PBEsol+D3(BJ) run on CsNO2 (Cm) finished: calculated bandgap energy = 2.40 eV
DFT-LDA run on AlVO4 (F-43m) (remark: without LO-TO splitting) finished: ω_max(Γ) = 1051 cm-1
HISS run on Pb2SnSe2Te (P-3m1), +3% isotropic strain within the (10-10) plane finished: calculated bandgap energy = 0.34 eV
HSE06 hybrid DFT run on RbBaSb (F-43m) finished: effective mass of electrons = 0.23 m₀
r2SCAN meta-GGA run on LaSO (Cmce) finished: formation energy from the elements = -2.92 eV atom⁻¹
r2SCAN meta-GGA run on Mn2OsSi (Pmmm) (remark: doubtful) finished: V/N = 12.4 Å³/atom
DFT (PBEsol) run on Sn4PbGeS2Te4 (Cm) finished: G_VRH = 20.20 GPa, modulus of elasticity (Hill average) = 51.57 GPa, maximum zone-centre vibrational frequency of the computational cell = 213.5 cm-1, Sn2GeSTe2–Sn2PbSTe2 mixing energy (P3m1 endmembers as reference) = 0.933 meV/atom, Hill-averaged Poisson ratio = 0.277, longitudinal sound speed in the polycrystalline material = 3.170 km/s
DFT (PBEsol) run on AgCuZnPbSe4 (I-4) finished: bulk modulus = 58 GPa
r2SCAN meta-GGA run on ZnIn2Se4 (P-42m), -1% isotropic strain within the (001) plane finished: energy relative to the unstrained structure = 0.940 meV/atom, average in-plane stress (σ_xx + σ_yy)/2 (tensile > 0) = -0.555 GPa
HSE06 hybrid DFT run on Zn3Cd3Se2Te4 (P3m1) finished: D_calc = 5.527 g/cc, mean nearest-neighbour (NN) spacing = 2.656 Å, cell length a = 4.376 Å, cell length c = 21.78 Å, avg. NN distance at the Zn site (4 neighbors) = 2.627 Å
PET-OMAD-S+D3(BJ) (machine-learned potential) run on LiHfRhPb (F-43m) finished: formation energy from the elements = -0.53 eV atom⁻¹
rigid-ion Morse (force field) run on Ba4Ge3O10 (I4/mmm), -0.75% [110] uniaxial strain finished: lowest Γ-point phonon frequency excluding acoustic modes (imaginary reported as negative) = 61.86 cm-1
mBEEF run on Ge2Se3 (R-3m) finished: DOS near E_F (about ±0.2 eV) = 0.430 states/eV per atom
WC run on Lu2ZrO5 (C2/c) (remark: doubtful: it includes the strain energy of another functional's geometry) finished: formation energy from the elements = -3.62 eV atom⁻¹
DFT (PBEsol) run on CaTe2 (I4/mcm) finished: calculated bandgap energy = 0.00 eV
DD-RSH-CAM run on LuC3O6H3 (R3m) finished: calculated direct band gap = 8.262 eV